Simulation summary

TiAu4 [I4/m]; PBE; G: 39.8 GPa; E: 110 GPa
cesium lead telluride Cs₂Pb₂Te₃ [I2₁3, #199]; r²SCAN; crystal density: 4.39 g/cc; decomposition energy (negative if stable): 51 meV/atom
potassium copper fluoride K₄CuF₆ [I4/mmm, #139]; HSE06; ΔE_f: -2.6 eV/atom
barium iron ruthenium oxide Ba₂FeRuO₆ [R3m, #160]; r²SCAN; ΔE_f: -2.2 eV/atom